Calculated properties

scalar-relativistic CCSD(T) run on isolated neutral Rh–Xe diatomic system, lowest state identified, atoms colliding head-on, vs. initial relative kinetic energy (remark: not checked against measurements) finished: distance of closest approach (at 1000 eV) = 0.721 Å, distance of closest approach (at 3000 eV) = 0.521 Å
scalar-relativistic CCSD(T) run on isolated neutral Os–Tl diatomic system, lowest state identified, atoms colliding head-on, vs. initial relative kinetic energy (remark: not checked against measurements; lacks spin-orbit coupling, which matters here) finished: distance of closest approach (at 100 eV) = 1.292 Å
scalar-relativistic CCSD(T) run on isolated neutral Sc–La diatomic system, lowest state identified, atoms colliding head-on, vs. initial relative kinetic energy (remark: not checked against measurements; a point of its curve is missing; less sure, as one determinant describes the pair poorly) finished: distance of closest approach (at 30 eV) = 1.445 Å
scalar-relativistic PBE0 run on isolated neutral Os–Hg diatomic system, lowest state identified, atoms colliding head-on, vs. initial relative kinetic energy (remark: not checked against measurements) finished: distance of closest approach (at 300 eV) = 1.027 Å, distance of closest approach (at 1000 eV) = 0.784 Å, distance of closest approach (at 3000 eV) = 0.592 Å